{"formula": "Sc3Cu2Hg", "sg": "P4/mmm, tetragonal", "xc": "r2SCAN", "ΔHf [eV atom⁻¹]": -0.36}
{"formula": "CsMg2Ca2As3", "sg": "Pmmm, orthorhombic", "xc": "PBEsol", "ΔHf [eV atom⁻¹]": -0.77}
{"formula": "Ca8Cu", "sg": "Fm-3m, cubic", "xc": "PET-OMat-S (machine-learned potential)", "ΔHf [eV atom⁻¹]": 0.00}
{"formula": "Ti6CrAl5", "sg": "P2/m", "xc": "AM05", "remark": "doubtful: it includes the strain energy of another functional's geometry", "ΔHf [eV atom⁻¹]": -0.31}
{"formula": "NaAuF4", "sg": "P4/mmm, tetragonal", "xc": "HSE06", "remark": "doubtful: it includes the strain energy of another functional's geometry", "ΔHf [eV atom⁻¹]": -1.36}
{"formula": "RbAuC2", "sg": "P4/mmm, tetragonal", "xc": "rSCAN", "ΔHf [eV atom⁻¹]": 0.13}
{"formula": "C10H12As2O8S2", "sg": "P-1, triclinic", "xc": "HSE06+D3(BJ)", "remark": "doubtful: the cell isn't fully relaxed", "ΔHf [eV atom⁻¹]": -0.37}
{"formula": "Ba2Mg6Si2Ge", "sg": "Imm2", "xc": "HSE06", "remark": "doubtful: it includes the strain energy of another functional's geometry", "ΔHf [eV atom⁻¹]": -0.30}
{"formula": "In3AlNP3", "sg": "Amm2, orthorhombic", "xc": "SevenNet-0 (machine-learned potential)", "ΔHf [eV atom⁻¹]": -0.13}
{"formula": "karrooite (MgTi2O5)", "sg": "Cmcm, orthorhombic", "expt.": "formation enthalpy = -2509.3 kJ/mol (298 K, solution calorimetry)", "xc": "LDA", "remark": "doubtful: it includes the strain energy of another functional's geometry", "ΔHf [eV atom⁻¹]": -3.46}
{"formula": "CeNF", "sg": "R-3m, rhombohedral", "xc": "r2SCAN", "ΔHf [eV atom⁻¹]": -2.83}
{"formula": "Ca4CdSn2", "sg": "R-3m, rhombohedral", "xc": "r2SCAN", "ΔHf [eV atom⁻¹]": -0.66}